Q: What does PBEsol give for a neutral Si vacancy (site 3 of 5) in Si5C3 (P3m1) (32-atom cell)?
A: The density of electronic states g(E) within roughly 0.4 eV on either side of the Fermi level is 0.109 states/eV per atom.

Q: What does r2SCAN give for In substituting for Al (next to 9 Al and 3 Ga) in Ag3Ga2Al6 (R-3m) (1 in 24) (remark: doubtful)?
A: The density of electronic states g(E) within roughly 0.4 eV on either side of the Fermi level is 0.309 states/eV per atom.

Q: What does r2SCAN+SOC give for O substituting for C in Nb8CN4 (P4/mmm) (1 in 4)?
A: The density of electronic states g(E) within roughly 0.4 eV on either side of the Fermi level is 0.571 states/eV per atom.

Task: estimate the r2SCAN-L result for ordered Zr0.5Ti0.5WSi4 (C222, #21).
Answer: density of electronic states g(E) within roughly 0.4 eV on either side of the Fermi level 0.309 states/eV per atom

Task: estimate the r2SCAN result for ruthenium at the iridium position in Ba1 Ir1 Ni1 Si2 (I-4m2, #119) (1/5 substitution).
Answer: density of electronic states g(E) within roughly 0.4 eV on either side of the Fermi level 0.460 states/eV per atom

Q: What does r2SCAN+SOC give for La4 Pt1 (I4/m, #87)?
A: The density of electronic states g(E) within roughly 0.4 eV on either side of the Fermi level is 1.237 states/eV per atom.

Task: estimate the BEEF-vdW result for a neutral molybdenum-site vacancy in Cu2 Mo1 Ti5 (I4/mmm, #139) (periodic cell with 32 atoms).
Answer: density of electronic states g(E) within roughly 0.4 eV on either side of the Fermi level 1.405 states/eV per atom

Task: estimate the r2SCAN+SOC result for MoRu5 (P-6m2).
Answer: density of electronic states g(E) within roughly 0.4 eV on either side of the Fermi level 0.893 states/eV per atom

Q: What does r2SCAN+SOC give for gallium at the copper position in Au1 Cu2 Pd6 Sn3 (Pmmm, #47) (25% Ga-doped)?
A: The density of electronic states g(E) within roughly 0.4 eV on either side of the Fermi level is 0.404 states/eV per atom.

Task: estimate the HSE06 result for a neutral Sn vacancy in MgSc2Sn (P4/mmm) (32-atom cell).
Answer: density of electronic states g(E) within roughly 0.4 eV on either side of the Fermi level 0.820 states/eV per atom

Task: estimate the r2SCAN result for Mo3 Re2 S10 (Cm, #8).
Answer: density of electronic states g(E) within roughly 0.4 eV on either side of the Fermi level 0.331 states/eV per atom

Task: estimate the PBEsol result for Ga1 Hf1 Si1 Zr3 (C2, #5).
Answer: density of electronic states g(E) within roughly 0.4 eV on either side of the Fermi level 0.812 states/eV per atom, G_Hill 79.61 GPa, aggregate Young's modulus Y (VRH) 197.6 GPa, highest zone-center phonon frequency of the computed cell 318.9 cm⁻¹, mixing energy relative to Zr4GaSi and Hf4GaSi in the I422 structure 1.622 meV atom⁻¹ and νH 0.241

Q: What does optPBE-vdW give for neutral interstitial lithium in ordered VW0.5Mo0.5S4 (P-6m2, #187) (periodic cell with 36 atoms)?
A: The density of electronic states g(E) within roughly 0.4 eV on either side of the Fermi level is 0.325 states/eV per atom, the spin polarisation near the Fermi level is -12.06 %, the total spin moment ms of the cell is 2.43 μ_B and the largest atomic spin magnetic moment is 0.698 μ_B.

Q: What does r2SCAN+rVV10 give for Ni substituting for Au in L12 AuCu3 (Pm-3m) (1 in 8)?
A: The density of electronic states g(E) within roughly 0.4 eV on either side of the Fermi level is 0.283 states/eV per atom.

Task: estimate the r2SCAN+SOC result for germanium at the carbon position (next to 6 Zr) in ordered Hf0.5Zr1.5AlC (P3m1, #156) (1/8 substitution).
Answer: density of electronic states g(E) within roughly 0.4 eV on either side of the Fermi level 0.365 states/eV per atom

Q: What does SOGGA give for Cd2Ir2AlSn3 (Cm)?
A: The density of electronic states g(E) within roughly 0.4 eV on either side of the Fermi level is 0.324 states/eV per atom and the mixing energy relative to CdIrSn2 and CdIrAl2 in the Cmcm structure is -4.387 meV atom⁻¹.

Task: estimate the HSE06 result for gold at the nickel position in Ga5 Ni1 (I4/mcm, #140) (1/4 substitution) (remark: doubtful).
Answer: density of electronic states g(E) within roughly 0.4 eV on either side of the Fermi level 0.187 states/eV per atom

Task: estimate the r2SCAN+SOC result for Ag substituting for Cu (site 3 of 5) in Pt7Cu5 (P4mm) (10% Ag).
Answer: density of electronic states g(E) within roughly 0.4 eV on either side of the Fermi level 0.919 states/eV per atom

Q: What does r2SCAN give for a neutral rhodium-site vacancy in Ge2 Ni2 Pt1 Rh1 (P4mm, #99) (periodic cell with 24 atoms)?
A: The density of electronic states g(E) within roughly 0.4 eV on either side of the Fermi level is 0.393 states/eV per atom.

Q: What does PBEsol give for neutral antisite lanthanum on the platinum sublattice (site 2 of 3) in Al1 La2 Pt4 Zn3 (P-4m2, #115) (periodic cell with 30 atoms)?
A: The density of electronic states g(E) within roughly 0.4 eV on either side of the Fermi level is 0.621 states/eV per atom.

Q: What does HSE12s give for a neutral molybdenum-site vacancy (site 2 of 2) in C3 Mo1 Si1 Ti1 (P3m1, #156) (periodic cell with 48 atoms)?
A: The density of electronic states g(E) within roughly 0.4 eV on either side of the Fermi level is 0.208 states/eV per atom.

Q: What does OFR2 give for palladium at the copper position (next to 3 Cu and 3 Si) in ordered CaCu2Si0.5Ge0.5 (P-3m1, #164) (1/16 substitution)?
A: The density of electronic states g(E) within roughly 0.4 eV on either side of the Fermi level is 0.375 states/eV per atom.

Task: estimate the HSE03 result for germanium at the gallium position in Ga2 Pd1 Y1 (Cmcm, #63) (1/16 substitution).
Answer: density of electronic states g(E) within roughly 0.4 eV on either side of the Fermi level 0.327 states/eV per atom

Q: What does TASK give for vanadium at the indium position in D019 Ni3In (25% V-doped) (remark: doubtful: the average over energy may be far from the value at the Fermi level itself, and can even change the other way)?
A: The density of electronic states g(E) within roughly 0.4 eV on either side of the Fermi level is 0.965 states/eV per atom.

Q: What does r2SCAN give for a neutral lutetium-site vacancy in zircon-type LuCrO4 (periodic cell with 36 atoms)?
A: The density of electronic states g(E) within roughly 0.4 eV on either side of the Fermi level is 0.320 states/eV per atom, the spin polarisation near the Fermi level is 64.37 %, the total spin moment ms of the cell is 3 μ_B and the largest atomic spin magnetic moment is 1.134 μ_B.

Q: What does BEEF-vdW give for a neutral selenium-site vacancy in As1 Sc2 Se1 (P4/mmm, #123) (periodic cell with 32 atoms)?
A: The density of electronic states g(E) within roughly 0.4 eV on either side of the Fermi level is 0.448 states/eV per atom.

Task: estimate the HISS result for Al8 La1 Mg3 (P3, #143).
Answer: density of electronic states g(E) within roughly 0.4 eV on either side of the Fermi level 0.331 states/eV per atom

Q: What does PBEsol give for strontium at the lanthanum position in Ga5 La1 Pd1 (P4/mmm, #123) (1/4 substitution)?
A: The density of electronic states g(E) within roughly 0.4 eV on either side of the Fermi level is 0.404 states/eV per atom.

Task: estimate the r2SCAN result for neutral antisite lead on the palladium sublattice in lead palladium oxide (PbPdO2) (Imma, #74) (periodic cell with 32 atoms) (remark: doubtful: the average over energy may be far from the value at the Fermi level itself, and can even change the other way).
Answer: density of electronic states g(E) within roughly 0.4 eV on either side of the Fermi level 0.065 states/eV per atom

Q: What does r2SCAN give for germanium at the carbon position (next to 3 Hf and 3 Ti) in C3 Hf5 N4 Ti2 (R3m, #160) (16.7% Ge-doped) (remark: doubtful: the average over energy may be far from the value at the Fermi level itself, and can even change the other way)?
A: The density of electronic states g(E) within roughly 0.4 eV on either side of the Fermi level is 0.304 states/eV per atom.

Q: What does HSE06 give for Ag1 Al1 Au4 Zn2 (R-3m, #166)?
A: The density of electronic states g(E) within roughly 0.4 eV on either side of the Fermi level is 0.226 states/eV per atom.

Q: What does HSE06 give for Ir9 Nb2 Rh1 (P4/mmm, #123)?
A: The density of electronic states g(E) within roughly 0.4 eV on either side of the Fermi level is 0.570 states/eV per atom.